First-principles data

DFT-PBE run on cubic ZnIn2S4 (Fd-3m) finished: formation enthalpy = -0.62 eV atom⁻¹
DFT-PBE run on Re1 S1 Te1 (F-43m), (001) facet, 15.3 Å thin film finished: surface energy = 0.50 J/m2